DFT results

formula, space group, case, functional, remark, result
Sr2FeTiO6, P4/mmm, -, r2SCAN+U, the crystal is unstable, O2 release energy 0.82 eV per molecule
WAs2O7, "P2_1/c, No. 14", -, r2SCAN+U, the crystal is unstable, O2 release energy 1.05 eV per molecule
K6Ir2O9, "Cmcm, No. 63", -, DFT (r2SCAN), the crystal is unstable, O2 release energy 1.05 eV per molecule
PbTi2O6, "C2/m, No. 12", -, r2SCAN+U, the crystal is unstable, O2 release energy -0.02 eV per molecule
LiBa4NiW2O12, C2/m, -, r2SCAN+U, the crystal is unstable, O2 release energy -1.47 eV per molecule
Cu13Ta3Nb9O36, "P1, No. 1", species: O2, DFT (r2SCAN), -, O2 release energy 3.08 eV per molecule; mass loss as O2 in the first decomposition step 3.5 %
Ba6La3Cu6Ta3O25, "Pmmm, No. 47", -, DFT (r2SCAN), the crystal is unstable, O2 release energy 1.06 eV per molecule
Cr2Pa2O11, R-3m, -, DFT (r2SCAN), -, O2 release energy 0.08 eV per molecule; mass loss as O2 in the first decomposition step 2.6 %